At the DFT (LDA) level, monoclinic ordered Hf0.5Zr0.25Ti0.25Se2 [C2/m, monoclinic] (remark: doubtful: it includes the strain energy of another functional's geometry) shows a mixing enthalpy with respect to R-3m Hf3TiSe8 and R-3m Zr3TiSe8 of -0.016 meV atom⁻¹.